Simulation summary

Formula & Space group & System & Method & Remark & Result \\
\hline
polar orthorhombic (Pca21) HfO2 with La on 6.25% of the cation sites and compensating vacancies on 1.56% of the O sites & - & (001) film at -1% biaxial strain, one quasi-random Hf30La2O63 cell, lowest unconstrained path found for polarization reversal in 32 formula units & HSE06 on r2SCAN+rVV10 geometries & not checked against measurements & energy barrier to polarisation reversal, ΔEb 33.0 meV per formula unit \\
bare monoclinic WO3(001) & - & ordered monolayer of the phosphonic acid C11H26NO3P (R-PO(OH)2 → RPO3H* + H*, R = 11-aminoundecyl, H* on a surface anion), 3.69 molecules per nm², 2 per cell & rev-vdW-DF2 & this kind of calculation missed its lab check; such tilts were far too large; protons moved, so the layer isn't quite the equation's product & average tail tilt angle from the surface normal 49 deg \\
sphalerite-type cadmium telluride & - & Ti(i) & DD-RSH-CAM & a lower state may be missing; a further charge may be stable; this method missed its lab check & lowest thermodynamically stable charge state 0.00 e \\
bare bixbyite In2O3(111) & - & ligand transfer O* + PCl3 → O-PCl2* + Cl*, which hands Cl to a top In atom (originally bonded to 5 O), 1.78 nm² cell & transition-state theory on HSE06-D3(BJ)//r2SCAN+rVV10 & not checked against measurements; a barrierless path may exist; the barrier may be largely the molecule's release from another site; the ligand ends on another atom & base-10 logarithm of the forward rate per unoccupied site in s⁻¹, from the gas at 1 Torr, 150 °C 1.7; base-10 logarithm of the forward rate per unoccupied site in s⁻¹, from the gas at 1 Torr, 250 °C 1.6; base-10 logarithm of the forward rate per unoccupied site in s⁻¹, from the gas at 1 Torr, 350 °C 1.7; log10 of the unimolecular rate constant in s⁻¹ at 150 °C, adsorbed state to transition state 2.8; log10 of the unimolecular rate constant in s⁻¹ at 250 °C, adsorbed state to transition state 4.7; log10 of the unimolecular rate constant in s⁻¹ at 350 °C, adsorbed state to transition state 6.0 \\
gaseous La(NCO)3 & - & name: tris(isocyanato)lanthanum & PBE0-D3(BJ)//ωB97X-D3(BJ) & not checked against measurements & first vertical ionization energy 9.92 eV; AIE 9.49 eV; VEA 1.53 eV; EA (adiabatic) 1.61 eV; vertical detachment energy of the anion 1.88 eV \\
Ru(0001) covered by a quarter monolayer of hcp-hollow O in a (2×2) structure & - & band of the antisymmetric C-H stretch of CH3 bonded to Pt (6 modes per cell) at the reacting site after the step Pt(MeCp)Me3 → C9H15Pt* + H* (Pt(MeCp)Me3 dissociates at a C-H bond of the ring's methyl), simulation cell of 1.0 nm² & r2SCAN+rVV10 & not checked against measurements; the product may have lower forms & integrated IR absorption intensity per cell, polarised along the surface normal 42 km/mol \\
monoclinic zirconia & No. 14 & Tc(Zr), charge 0, spin 3/2, about C1 symmetry, nucleus: Zr with 7 O at 2.06 to 2.29 Å, 3.36 Å from the atom with the most spin & hybrid DFT (HSE06) & hardly checked against measurements for such a metal; the isotropic part is numerically unsure by about 3 MHz; the isotropic part lacks core polarization & isotropic component of the ⁹¹Zr hyperfine tensor -4.49 MHz \\
alpha-Al2O3 & R-3c & F on O's site next to F on O's site, charge +1, spin 1/2, about C2 symmetry, nucleus: O with 4 Al at 1.80 to 1.99 Å, 1.8 Å from the atom with the most spin, mean of 2 alike, the lower in isotropic coupling's size of 2 such & hybrid DFT (HSE06) & this charge is never the stable one & Fermi contact hyperfine coupling a_iso of ¹⁷O -9.09 MHz; electron–nuclear dipolar coupling constant T for ¹⁷O (A∥ = A_iso + 2T) -0.92 MHz; e²qQ/h for ¹⁷O 2.19 MHz; ηQ 0.58; ∫(ρ↑ − ρ↓) dV over the atom's Voronoi cell 0.005 electrons; s-projected spin magnetization within the atom's PAW sphere 0.001 electrons \\
thermal ALD of Ni2Al3 on Al-terminated Ni2Al3(10-11) from Ni(Me-amd)2, then Al(CH3CH(CH2)CH3)3 & - & doses: 10 Pa for 2 s then 100 Pa for 10 s, with 5 s purges, Me-amd: N,N'-dimethylacetamidinate & a mean-field microkinetic model on rev-vdW-DF2 (worse than guessing on published processes) & this model missed its lab check; growth from the precursor alone may be false; the precursor already loosens a ligand as it lands; the model has no sink for the precursor's carbon, so any that stays limits growth; saturation is unsure, as dense layers rebuild the surface; by-products leave only because the model's crowding weakens their binding; unlimited, CVD-like growth from an endless supply of gas, off the film's composition, with solid C favoured; the co-reactant alone keeps depositing its own metal; not yet steady & net per-cycle Al growth at 100 °C 0.00 atoms/nm²; net per-cycle Ni growth at 100 °C 0.94 atoms/nm² \\
O vacancy with added H and F near the interface of SiO2 on Si(001) (model 2) & - & 0.8 angstroms inside the silicon from interface 1 & HISS & one site in one model; not checked against measurements & binding energy (positive if bound) relative to free H and F atoms, charge 0 before and after 6.80 eV; binding energy (positive if bound) relative to a free H atom and a free F atom (Fermi level at the VBM of Si) 6.80 eV; binding energy (positive if bound) relative to a free H atom and a free F atom (Fermi level at mid-gap of Si) 6.80 eV; binding energy (positive if bound) relative to a free H atom and a free F atom (Fermi level at the CBM of Si) 6.80 eV \\
monoclinic arsenic triselenide & - & Cr(i) & r2SCAN+rVV10 with HSE06 band edges & a lower state may be missing; less sure for a partly filled d or f shell; a charge may not be stable & trap level Et − Ev (3+/2+) 0.04 eV; trap depth Ec − Et (3+/2+) 1.96 eV; trap level Et − Ev (-/2-) 1.59 eV; trap depth Ec − Et (-/2-) 0.41 eV; trap level Et − Ev (2-/3-) 1.78 eV; trap depth Ec − Et (2-/3-) 0.22 eV \\
amorphous In-Ga-Zn oxide (In:Ga:Zn = 1:2:1) & - & O atom (bonded to 2 Ga and 1 Zn at 1.83 to 1.95 Å), defect-free, quenched sample 8 & DFT (r2SCAN) & such values missed their lab check; a learned potential made the glass & C_Q (e²qQ/h) of ¹⁷O 4.83 MHz; asymmetry parameter η of the electric field gradient tensor 0.72 \\
monoclinic HfO2 & P21/c & Al on Hf's site next to W on Hf's site, charge 0, spin 1/2, about C1 symmetry, nucleus: O with 1 W at 1.99 Å and 2 Hf at 2.09 to 2.15 Å, 1.99 Å from the atom with the most spin & hybrid DFT (HSE06) & - & principal component of A(¹⁷O) with the smallest absolute value 2.97 MHz; oxygen-17 hyperfine interaction tensor eigenvalue with the middle absolute value 4.46 MHz; ¹⁷O HFC principal value Aii (greatest in magnitude) -10.3 MHz; core-polarisation term of the isotropic ¹⁷O HFCC 1.72 MHz \\
Mg3CdTe4 & No. 215 & In(Cd), ordered alloy & r2SCAN+rVV10 & this charge state isn't settled & Bader charge of the In atom in charge state +1 0.89 e; Bader charge of the In atom in charge state -1 0.30 e \\
MgAl2O4 & Fd-3m & spinel structure, in shear on (111) along [-1-12], other stresses relaxed & DFT (r2SCAN) & past the first instability in r2SCAN & effective elastic constant of the slowest sound wave at shear strain γ = 24.5% -6.2 GPa; effective elastic constant of the slowest sound wave at shear strain γ = 28% -18.6 GPa \\
amorphous ternary oxide containing indium and gallium in a mole ratio of 1 to 2 & - & O atom (bonded to 1 In and 2 Ga; to 2 In and 2 Ga without the defect; 3.63 Å from the defect) at an O vacancy holding one H (charge -1; as H on metal; the missing O was bonded to 1 In and 3 Ga; nearest metals Ga at 1.7 Å, Ga at 1.9 Å, Ga at 2.2 Å, In at 2.5 Å and Ga at 3.4 Å) & HSE06 on r2SCAN geometries & such values missed their lab check; a learned potential made the glass; it may ionize in a larger cell; metals trap two of the electrons, and in HSE06 such forms are almost never as stable as charge +1 & C_Q (e²qQ/h) of ¹⁷O 5.54 MHz \\